{"formula": "the gas-phase dissociative ionization e⁻ + IrBr(CO)3 → Ir(CO)3 + Br⁺ + 2 e⁻", "xc": "r2SCAN-D4//ωB97X-D3(BJ)", "remark": "not checked against measurements", "thermodynamic threshold (T = 0 K) [eV]": 15.27}
{"formula": "beta-Si3N4", "case": "pair made of a C atom occupying a Si lattice site and a C atom occupying a Si lattice site, charge +1, spin 1/2, about Cs symmetry, nucleus: Si with 4 N at 1.73 to 1.79 Å, 1.79 Å from the atom with the most spin", "xc": "r2SCAN on HSE06 geometries", "spin-up minus spin-down electron count in the atom's Voronoi cell [electrons]": 0.002}
{"formula": "OH-terminated α-cristobalite SiO2(101) (single silanols, 4.9 OH/nm²)", "case": "reaction O-H* + MoOCl4 → O-MoOCl3* + HCl, 1.63 nm² cell, gas at 10 Pa", "xc": "transition-state theory on HSE06-D3(BJ)//r2SCAN+rVV10", "remark": "not checked against measurements", "E_a for desorption of the gaseous product (Arrhenius, 250 °C) [eV]": 0.39, "log10 k in s⁻¹ for the product desorption step at 250 °C": 12.2}
{"formula": "hcp-Ru symmetric tilt GB, GB plane (11-28), tilt axis [1-100]", "xc": "RPBE", "remark": "not checked against measurements", "ideal work of separation [J/m2]": 3.74}
{"formula": "prereaction complex for the insertion MoO2I2(g) + SiF2(g) → MoO2(SiF2I)I(g)", "case": "singlet", "xc": "ωB97M-V//ωB97X-D3(BJ)", "remark": "not checked against measurements", "H(298 K) − ΣH(free reactants, 298 K) [kJ mol⁻¹]": -22.9}
{"formula": "O2 Zr1", "sg": "P42/nmc", "case": "Mo interstitial defect", "xc": "r2SCAN with HSE06 band edges", "remark": "a lower state may be missing; less sure for a partly filled d or f shell; an unsure finite-size correction; the host's gap may be too narrow", "transition level ε(3+/2+) measured from the VBM [eV]": 2.65, "transition level ε(3+/2+) measured down from the CBM [eV]": 3.06}
{"formula": "Mg1 P1 Pd5", "sg": "P4/mmm", "xc": "RPBE", "remark": "not checked against measurements", "A_FS (sum of spin-up and spin-down) [Å⁻²]": 16.2, "average Fermi velocity [×10⁵ m/s]": 6.02, "DOS at E_F [states/(eV atom)]": 0.286}
{"formula": "gas-phase reaction SiI4 + H2S → SiI3(SH) + HI", "xc": "ωB97M(2)//PBE0-D3(BJ)", "remark": "not checked against measurements; the barrier from the reactants' complex may be much higher", "H_TS − ΣH(separated reactants) at 298 K, one step [kJ mol⁻¹]": 141.6}